gallium(III) nitride (GaN) (space group P6_3mc), ordered alloy formed by replacing 1 out of every 2 Ga atoms with Sc, wurtzite structure, neutral GaScN2 cell of symmetry P3m1, Sc fills whole (0001) planes, in shear on (10-10) along [-12-10], other stresses relaxed / r2SCAN / separation of the gallium–nitrogen neighbours most extended by the load when sheared to 17.5% strain 2.091 Å / separation of the gallium–nitrogen neighbours most extended by the load when sheared to 21% strain 2.102 Å / separation of the gallium–nitrogen neighbours most extended by the load when sheared to 24.5% strain 2.108 Å